Task: estimate the r2SCAN+rVV10 result for Cs3ScNp2Te6 (C2/m).
Answer: Sc atomic magnetic moment μ(Sc) 0.03 μB and Np atomic magnetic moment μ(Np) 3.85 μB

Task: estimate the DFT-r2SCAN result for Np₂ONS (P3m1).
Answer: net magnetic moment μ 1.40 μ_B/atom

Q: What does r2SCAN+rVV10 give for BiSCl (Pnma)?
A: The occupied Cl 3p band center relative to the valence band maximum is -2.19 eV.

Q: What does DFT-r2SCAN give for La3Au2Zn (P4/mmm)?
A: The imaginary part of the interband dielectric function at 3 eV is 5.5 and the imaginary part of the interband dielectric function at 5 eV is 9.3.

Q: What does DFT-r2SCAN give for silver sulphide (P4/nmm)?
A: The electron effective mass in the ab plane is 0.15 m0 and the effective electron mass in the c direction is 0.89 m0.
In experiments on Ag2S (P21/c), the electron mass is 0.2 m_e (300 K).

Task: estimate the DFT-r2SCAN result for silver thiophosphate (Pmn2₁).
Answer: n-type DOS effective mass 0.25 m0, conduction-band effective DOS at 300 K 3.1e+18 cm⁻³, energy of the next conduction band above the lowest one 0.86 eV, effective mass (holes) 1.0 m0, effective hole mass for density of states calculations 1.2 m0 and Nv at 300 K 3.2e+19 cm⁻³

Q: What does DFT-r2SCAN give for NiSi₃P₃ (P2₁)?
A: The nearest-neighbour bond length d(Ni–Si) is 2.22 Å, the nearest-neighbour bond length d(Si–P) is 2.24 Å and the nearest-neighbour bond length d(Ni–P) is 2.25 Å.

Q: What does r2SCAN+U give for TlCoCrF6 (Cm)?
A: The Nv at 300 K is 1.1e+21 cm⁻³, the VB1–VB2 splitting in the spin channel of the VBM is 0.01 eV and the splitting between the highest spin-up and highest spin-down valence states is 0.64 eV.